First-principles data

r²SCAN run on Ag2La (P6/mmm), on the lattice of LaZn2 finished: mean distance to the nearest neighbour = 2.852 Å, mean distance from the Ag site to its 3 nearest neighbours = 2.655 Å
PBE run on C, ultrathin sheet, -1.5% uniaxial strain along a shortest lattice vector finished: mean distance to the nearest neighbour = 1.410 Å, height between the outermost atoms = 0.000 Å, shortest distance from C to its first shell of neighbours = 1.410 Å, longest distance from C to its first shell of neighbours = 1.423 Å, transverse strain in the plane = 0.274 %
r²SCAN run on Mo2WTa3 (Amm2), -2.25% uniaxial strain along [010], other dimensions held finished: mean distance to the nearest neighbour = 2.728 Å, shortest distance from W to its first shell of neighbours = 2.701 Å, longest distance from W to its first shell of neighbours = 2.804 Å
PBEsol run on NbLuC2 (R-3m), on the lattice of ScNbC2 finished: mean distance to the nearest neighbour = 2.226 Å, mean distance from the Lu site to its 6 nearest neighbours = 2.324 Å